Computed values

Formula	Case	Theory	Remark	Result
single oxygen vacancy with an added NH unit near the amorphous HfO2/amorphous InGa3Zn2O8 heterointerface	distance from interface 1 into the amorphous InGa3Zn2O8: 0.7 Å	r2SCAN meta-GGA	one site in one model; the glass itself may hold the carrier; the passivant doesn't stay bonded at the defect; includes a wider rearrangement of the stack; the same calculation in HSE06 missed its lab check	(+5/0) charge transition level above the VBM of amorphous InGa3Zn2O8 1.35 eV
W on Ga's site near the interface of amorphous Al2O3 on amorphous InGa3Zn2O8	0.6 Å into the amorphous InGa3Zn2O8 from interface 1, at a site bonded to 4 O	TASK	one site in one model; a metastable level in HSE06; the glass itself may hold the carrier; includes a wider rearrangement of the stack; not converged with the cell's size	(+2/+1) charge transition level above the VBM of amorphous InGa3Zn2O8 2.54 eV